Calculated properties

Within DFT (r2SCAN), interstitial carbon paired with off-centre substitutional fluorine on the iridium site in Ir (space group No. 225) (108 atoms in the defect-free supercell) (remark: not checked against measurements; may include binding to the vacancy beside F; the interaction reaches far, so further shells and periodic images may matter; only an order of magnitude, with no vibrational entropy) is found to have a base-10 logarithm of the mass-action constant for pair formation at 100 °C (dilute solution, concentrations per host atom) of 19.6 and a base-10 logarithm of the mass-action constant for pair formation at 400 °C (dilute solution, concentrations per host atom) of 10.8.
The F-N complex (off-center substitutional F at the Ru site, interstitial N) in Ru (space group No. 194) (96 atoms in the defect-free supercell) was studied in DFT (r2SCAN) (remark: not checked against measurements; may include binding to the vacancy beside F; the interaction reaches far, so further shells and periodic images may matter; only an order of magnitude, with no vibrational entropy), where its base-10 logarithm of the mass-action constant for pair formation at 100 °C (dilute solution, concentrations per host atom) equals 18.2 and its base-10 logarithm of the mass-action constant for pair formation at 400 °C (dilute solution, concentrations per host atom) equals 10.4.
Within DFT (r2SCAN), the substitutional Mn-Cl pair (both on Cu sites) in Cu (space group No. 225) (108 atoms in the defect-free supercell) (remark: not checked against measurements; only an order of magnitude, with no vibrational entropy) is found to have a base-10 logarithm of the mass-action constant for pair formation at 100 °C (dilute solution, concentrations per host atom) of 2.3 and a base-10 logarithm of the mass-action constant for pair formation at 400 °C (dilute solution, concentrations per host atom) of 2.0.
Within RPBE on rescaled r2SCAN geometries, the Cu-Cu pair (Cu on Al's site) in Al (space group Fm-3m) (108-site supercell) (remark: not checked against measurements; may not be converged with the k-mesh; only an order of magnitude, with no vibrational entropy) is found to have a base-10 logarithm of the mass-action constant for pair formation at 100 °C (dilute solution, concentrations per host atom) of 1.6.